Within LDA, Mg₃CdSe₄ in P4̄3m, no. 215 is found to have a mixing energy relative to MgSe and CdSe in the F4̄3m structure of 0.722 meV/atom.
MgCdSe₂ in P4̄m2, no. 115 was studied in HSE06 (remark: doubtful: it includes the strain energy of another functional's geometry), where its mixing energy relative to MgSe and CdSe in the F4̄3m structure equals 0.707 meV/atom.